Formula	Symmetry	System	Method	Remark	Result
cubic Pt	Fm-3m, #225	unsupported 0.9-nm-thick nanosheet with (111) faces, made, at 300 K, for charge transport in the [1-21] direction in a slab of 4 atomic planes	r2SCAN on rescaled PBEsol geometries	not checked against measurements	ballistic conductance per unit width 21.1 G₀/nm; ballistic conductance per unit area 1.79 ×10¹⁵ S/m²; ballistic conductance per area normalized to the bulk value 0.871; (σ/τ)/(σ/τ)_bulk at equal constant τ 0.776
layered hexagonal GaN alloyed with B (8.33% of the cation sublattice), flat layers imposed	-	epitaxial constraint: wurtzite-phase (0001), biaxial strain +2%, single quasirandom configuration, Ga44B4N48	r2SCAN+rVV10	-	Ga effective coordination number 3.3; mean bond distance of Ga to its bonded neighbours 1.899 angstrom; B effective coordination number 3.0; mean bond distance of B to its bonded neighbours 1.503 angstrom; N effective coordination number 2.8; mean bond distance of N to its bonded neighbours 1.798 angstrom
H-covered GaN(0001)	-	reaction Ga(CH3)3(g) + H* → Ga(CH3)2* + CH4(g) (exchange with a surface group; the molecule's C atom bonds to the surface group's H atom, and the rest of the molecule stays on the surface) at a surface Ga atom, H on three top atoms in four, 1.05 nm² cell	rev-vdW-DF2//r2SCAN+rVV10	not checked against measurements; other bonds change too	barrier height with respect to the start of the path 2.15 eV; apparent barrier referenced to separated reactants 0.98 eV
4H-CSi	P63mc, #186	beryllium-on-carbon substitution, quasi-cubic C site, spin moment 2 μB in charge state 0 and 1 μB in charge state -1	DD-r2SCAN	the same atoms are lower as another defect; the spin is unsure	ΔQ (0/-1) 1.08 amu^½ Å; maximum displacement of any atom between the q = 0 and q = -1 geometries 0.09 angstrom
InGaZnO4 with an amorphous structure	-	In atom (with a share of the trapped electrons; neighbours O at 2.11, 2.18, 2.18 and 2.46 Å; nearest metal In at 2.84 Å; 4.25 Å from the defect) at interstitial H (charge -1; as a hydroxyl; nearest metals Zn at 2.4 Å, Zn at 2.5 Å, In at 2.6 Å, Zn at 3.0 Å and Ga at 3.4 Å)	r²SCAN	a learned potential made the glass; metals trap two of the electrons, and in HSE06 such forms are almost never as stable as charge +1	change in s-orbital occupation in the atomic sphere relative to the same atom in the defect-free structure 0.13
amorphous SiO2 surface with 4.1 OH groups per nm²	-	band of the bend of OH bonded to Si (mixed with the Si-O stretch of OH bonded to Si; motion of the slab's own bonds; the lower in wavenumber of 2 such; one mode per cell) at the reacting site before the step O-H* + SiH2I2 → O-SiH2I* + HI, computational cell 1.5 nm² in area	rev-vdW-DF2	such values missed their lab check in r2SCAN+rVV10; one small patch, and a learned potential made the glass; less sure, as it couples to atoms that were held	harmonic vibrational frequency 817 cm⁻¹
Si-Cl hydrolysis of SiH(SiH3)2-Cl by H2O (halogen-etched Si cluster model, aqueous)	-	direct mechanism in pure water, no adduct, 3 extra explicit H2O, alternative to the lowest-energy path found	ωB97M-V/SMD//B3LYP-D4	this method missed its lab check	activation free energy at 25 °C (largest rise from the reactants or any earlier minimum) 34.9 kJ/mol
gas-phase DEA reaction ZnHCl + e⁻ → ZnCl + H⁻	-	-	PBE0-D3(BJ)//ωB97X-D3(BJ)	not checked against measurements	0 K thermochemical threshold energy 2.66 eV
fcc Rh(111) / Mo-terminated A15 Mo3Al(001) junction	-	stacking from bottom to top, 15:4 coincidence cell, strain ≤ 2.1%, close-packed rows rotated by 14° from one crystal to the next	r²SCAN	this method missed its lab check; an idealized interface; it has moments that may be an artifact	interfacial work of adhesion, Mo3Al overlayer on Rh 4.88 J/m^2
Zn on Hf's site near the interface of amorphous HfO2 on amorphous In3GaZn2O8	-	5.8 Å into the amorphous HfO2 from interface 2, at a site bonded to 6 O	HSE	one site in one model; a metastable level; this method missed its lab check	defect level (-1/-2) above E_V of a-HfO2 1.08 eV; energy from the -1/-2 transition level up to the amorphous HfO2 CBM 4.48 eV
bare NiAl(110) surface	-	MoCl5 adsorbed, 0.92 nm² of surface per supercell	transition-state theory on rev-vdW-DF2//r2SCAN+rVV10	not checked against measurements	Arrhenius E_des for intact molecular desorption at 250 °C 2.97 eV; log10 of the molecular desorption rate constant in s⁻¹ at 150 °C -17.6; log10 of the molecular desorption rate constant in s⁻¹ at 250 °C -10.8; log10 of the molecular desorption rate constant in s⁻¹ at 350 °C -6.2; log10 of the molecular desorption rate constant in s⁻¹ at 450 °C -3.0
Mo(110) (clean surface)	-	reaction HfCl4 → HfCl3* + Cl* at a full inhibitor layer of bis(dimethylamino)dimethylsilane (bound by SiMe2(NMe2)2 → SiC6H17N2* + ½ H2; 2.0 per nm²), 1.54 nm² of surface per supercell	rev-vdW-DF2//r2SCAN+rVV10	not checked against measurements; the inhibitors move aside, over an unknown barrier; the top may be a constrained point on the way into the layer	transition-state energy referenced to the reactants at infinite separation 0.23 eV; change in transition-state energy on inhibition, inhibited minus uninhibited, most favourable site on each surface 3.07 eV